Computed values

Al₃Ni₂ (space group P3̄m1, trigonal), unsupported nanowire of diameter 0.46 nm with its axis along [21̄1̄0], made, modeled as a periodic Al₃Ni₂ cell of 5 atoms by RPBE on rescaled r2SCAN geometries (remark: not checked against measurements) => E − E_bulk per atom at 0 K 1.313 eV/atom, energy relative to bulk, normalised to the nominal surface area (T = 0 K) 1.75 J m-2
AlI₃(a) → AlI₂(a) + I(a) on the Al-terminated (100) face of NiAl by RPBE//rev-vdW-DF2 (remark: it probably has a faster way to split; the top lies below the separated reactants or products) => intrinsic activation energy of the surface step, from the adsorbed reactant -0.11 eV, energy of the activated complex relative to the reactant in the gas phase -1.93 eV
gas-phase ion-pair formation e⁻ + Co(CO)(NO)(thf) → Co(CO)(thf)⁺ + NO⁻ + e⁻, thf: tetrahydrofuran by PBE0-D3(BJ)//ωB97X-D3(BJ) (remark: not checked against measurements) => thermochemical onset at 0 K 7.27 eV
amorphous Ga₂O₃, Ga atom (bonded to 4 O at 1.82 to 1.90 Å) (the higher in coupling of 2 such), defect-free, melt-quenched sample 8 by LAK on r2SCAN geometries (remark: such values missed their lab check; a learned potential made the glass) => ⁷¹Ga quadrupolar coupling constant C_Q 18.8 MHz